Relaxed structures from a DFT study of BAs (F-43m); in tension along [221]

They can include metastable forms, forms that only their symmetry keeps from distorting, and reference structures, such as a clean host or a free molecule. Many lattices were held, and may come from another functional.

The crystal (BAs), relaxed in r2SCAN with its tensile strain held at 1% and its other strains free:
{"group": "Cm", "cell": {"a": 5.858, "b": 3.383, "c": 3.415, "beta": 125.28}, "sites": [["As", "2a", 0.2504, 0.5, 0.2507], ["B", "2a", 0.4996, 0.5, 0.9993]]}

The crystal (BAs), relaxed in r2SCAN with its tensile strain held at 2.5% and its other strains free:
{"group": "Cm", "cell": {"a": 5.854, "b": 3.381, "c": 3.461, "beta": 125.32}, "sites": [["As", "2a", 0.2492, 0, 0.7484], ["B", "2a", 0.0008, 0, 0.0016]]}

The crystal (BAs), relaxed in r2SCAN with its tensile strain held at 5% and its other strains free:
{"group": "Cm", "cell": {"a": 5.852, "b": 3.378, "c": 3.539, "beta": 125.43}, "sites": [["As", "2a", 0.2515, 0.5, 0.2524], ["B", "2a", 0.4985, 0.5, 0.9976]]}

The crystal (BAs), relaxed in r2SCAN with its tensile strain held at 7.5% and its other strains free:
{"group": "Cm", "cell": {"a": 5.852, "b": 3.376, "c": 3.617, "beta": 125.58}, "sites": [["As", "2a", 0.2519, 0.5, 0.2525], ["B", "2a", 0.4981, 0.5, 0.9975]]}

The crystal (BAs), relaxed in r2SCAN with its tensile strain held at 10% and its other strains free:
{"group": "Cm", "cell": {"a": 5.855, "b": 3.375, "c": 3.697, "beta": 125.77}, "sites": [["As", "2a", 0.2521, 0.5, 0.2519], ["B", "2a", 0.4979, 0.5, 0.9981]]}

The crystal (BAs), relaxed in r2SCAN with its tensile strain held at 12.5% and its other strains free:
{"group": "Cm", "cell": {"a": 5.856, "b": 3.374, "c": 3.776, "beta": 125.94}, "sites": [["As", "2a", 0.2521, 0.5, 0.2504], ["B", "2a", 0.4979, 0.5, 0.9996]]}

The crystal (BAs), relaxed in r2SCAN with its tensile strain held at 17.5% and its other strains free:
{"group": "Cm", "cell": {"a": 5.85, "b": 3.372, "c": 3.921, "beta": 125.72}, "sites": [["As", "2a", 0.2503, 0.5, 0.2419], ["B", "2a", 0.4997, 0.5, 0.0081]]}

The crystal (BAs), relaxed in r2SCAN with its tensile strain held at 20% and its other strains free:
{"group": "Cm", "cell": {"a": 5.836, "b": 3.37, "c": 3.982, "beta": 125.09}, "sites": [["As", "2a", 0.2471, 0.5, 0.231], ["B", "2a", 0.0029, 0, 0.019]]}

The crystal (BAs), relaxed in r2SCAN with its tensile strain held at 15% and its other strains free:
{"group": "Cm", "cell": {"a": 5.856, "b": 3.373, "c": 3.851, "beta": 125.94}, "sites": [["As", "2a", 0.2515, 0.5, 0.2473], ["B", "2a", 0.4985, 0.5, 0.0027]]}

The crystal (BAs), relaxed in PBEsol with its tensile strain held at 1% and its other strains free:
{"group": "Cm", "cell": {"a": 5.834, "b": 3.369, "c": 3.401, "beta": 125.28}, "sites": [["As", "2a", 0.2504, 0.5, 0.2508], ["B", "2a", 0.4996, 0.5, 0.9992]]}

The crystal (BAs), relaxed in PBEsol with its tensile strain held at 2.5% and its other strains free:
{"group": "Cm", "cell": {"a": 5.829, "b": 3.367, "c": 3.447, "beta": 125.33}, "sites": [["As", "2a", 0.251, 0.5, 0.2518], ["B", "2a", 0.499, 0.5, 0.9982]]}

The crystal (BAs), relaxed in PBEsol with its tensile strain held at 5% and its other strains free:
{"group": "Cm", "cell": {"a": 5.824, "b": 3.364, "c": 3.526, "beta": 125.51}, "sites": [["As", "2a", 0.2518, 0.5, 0.2529], ["B", "2a", 0.4982, 0.5, 0.9971]]}

The crystal (BAs), relaxed in PBEsol with its tensile strain held at 7.5% and its other strains free:
{"group": "Cm", "cell": {"a": 5.823, "b": 3.362, "c": 3.604, "beta": 125.67}, "sites": [["As", "2a", 0.2524, 0.5, 0.2535], ["B", "2a", 0.4976, 0.5, 0.9965]]}

The crystal (BAs), relaxed in PBEsol with its tensile strain held at 10% and its other strains free:
{"group": "Cm", "cell": {"a": 5.823, "b": 3.359, "c": 3.684, "beta": 125.9}, "sites": [["As", "2a", 0.2528, 0.5, 0.2532], ["B", "2a", 0.4972, 0.5, 0.9968]]}

The crystal (BAs), relaxed in PBEsol with its tensile strain held at 12.5% and its other strains free:
{"group": "Cm", "cell": {"a": 5.822, "b": 3.358, "c": 3.764, "beta": 126.15}, "sites": [["As", "2a", 0.253, 0.5, 0.2523], ["B", "2a", 0.497, 0.5, 0.9977]]}

The crystal (BAs), relaxed in PBEsol with its tensile strain held at 15% and its other strains free:
{"group": "Cm", "cell": {"a": 5.823, "b": 3.359, "c": 3.844, "beta": 126.41}, "sites": [["As", "2a", 0.2531, 0.5, 0.2507], ["B", "2a", 0.4969, 0.5, 0.9993]]}

The crystal (BAs), relaxed in PBEsol with its tensile strain held at 20% and its other strains free:
{"group": "Cm", "cell": {"a": 5.815, "b": 3.359, "c": 3.985, "beta": 126.05}, "sites": [["As", "2a", 0.2505, 0.5, 0.239], ["B", "2a", 0.4995, 0.5, 0.011]]}

The crystal (BAs), relaxed in PBEsol with its tensile strain held at 18.75% and its other strains free:
{"group": "Cm", "cell": {"a": 5.818, "b": 3.359, "c": 3.952, "beta": 126.26}, "sites": [["As", "2a", 0.2516, 0.5, 0.2435], ["B", "2a", 0.4984, 0.5, 0.0065]]}

The crystal (BAs), relaxed in PBEsol with its tensile strain held at 17.5% and its other strains free:
{"group": "Cm", "cell": {"a": 5.821, "b": 3.359, "c": 3.918, "beta": 126.37}, "sites": [["As", "2a", 0.2523, 0.5, 0.2467], ["B", "2a", 0.4977, 0.5, 0.0033]]}

The crystal (BAs), relaxed in RPBE with its tensile strain held at 1% and its other strains free:
{"group": "Cm", "cell": {"a": 5.924, "b": 3.421, "c": 3.453, "beta": 125.28}, "sites": [["As", "2a", 0.2503, 0.5, 0.2507], ["B", "2a", 0.4996, 0.5, 0.9993]]}

The crystal (BAs), relaxed in RPBE with its tensile strain held at 2.5% and its other strains free:
{"group": "Cm", "cell": {"a": 5.921, "b": 3.419, "c": 3.499, "beta": 125.31}, "sites": [["As", "2a", 0.2508, 0.5, 0.2515], ["B", "2a", 0.4992, 0.5, 0.9985]]}

The crystal (BAs), relaxed in RPBE with its tensile strain held at 5% and its other strains free:
{"group": "Cm", "cell": {"a": 5.92, "b": 3.417, "c": 3.578, "beta": 125.43}, "sites": [["As", "2a", 0.2514, 0.5, 0.2522], ["B", "2a", 0.4986, 0.5, 0.9978]]}

The crystal (BAs), relaxed in RPBE with its tensile strain held at 7.5% and its other strains free:
{"group": "Cm", "cell": {"a": 5.921, "b": 3.415, "c": 3.658, "beta": 125.57}, "sites": [["As", "2a", 0.2518, 0.5, 0.2523], ["B", "2a", 0.4982, 0.5, 0.9977]]}

The crystal (BAs), relaxed in RPBE with its tensile strain held at 10% and its other strains free:
{"group": "Cm", "cell": {"a": 5.922, "b": 3.413, "c": 3.738, "beta": 125.74}, "sites": [["As", "2a", 0.2519, 0.5, 0.2516], ["B", "2a", 0.4981, 0.5, 0.9984]]}

The crystal (BAs), relaxed in RPBE with its tensile strain held at 12.5% and its other strains free:
{"group": "Cm", "cell": {"a": 5.926, "b": 3.412, "c": 3.817, "beta": 125.87}, "sites": [["As", "2a", 0.2518, 0.5, 0.25], ["B", "2a", 0.4982, 0.5, 0]]}

The crystal (BAs), relaxed in RPBE with its tensile strain held at 17.5% and its other strains free:
{"group": "Cm", "cell": {"a": 5.917, "b": 3.411, "c": 3.96, "beta": 125.48}, "sites": [["As", "2a", 0.2497, 0.5, 0.2405], ["B", "2a", 0.0003, 0, 0.0095]]}

The crystal (BAs), relaxed in RPBE with its tensile strain held at 15% and its other strains free:
{"group": "Cm", "cell": {"a": 5.923, "b": 3.412, "c": 3.891, "beta": 125.78}, "sites": [["As", "2a", 0.2512, 0.5, 0.2465], ["B", "2a", 0.4988, 0.5, 0.0035]]}
